Simulation summary

Task: estimate the PBEsol+DMFT result for Fe3Co3Pt2 (Pmm2) (1 + 1 superlattice).
Answer: long-time d-shell moment in the paramagnet (maximum over sites) 1.973 μB and largest instantaneous d-shell magnetic moment 2.487 μB

Q: What does PBEsol+DMFT give for Ti$_{2}$TaVN$_{2}$ (P4mm, tetragonal)?
A: The long-time d-shell moment in the paramagnet (maximum over sites) is 0.253 μB, the largest instantaneous d-shell magnetic moment is 1.832 μB and the mass enhancement m*/m is 1.215.

Q: What does PBEsol+DMFT give for MnAsTe$_{2}$ (R-3m, rhombohedral) (4 + 4 superlattice)?
A: The long-time d-shell moment in the paramagnet (maximum over sites) is 4.017 μB and the largest instantaneous d-shell magnetic moment is 4.092 μB.

Q: What does PBEsol+DMFT give for Zr$_{4}$CoRh (P4/mmm, tetragonal) (1 + 1 superlattice)?
A: The long-time d-shell moment in the paramagnet (maximum over sites) is 0.620 μB, the largest instantaneous d-shell magnetic moment is 1.542 μB and the mass enhancement m*/m is 1.408.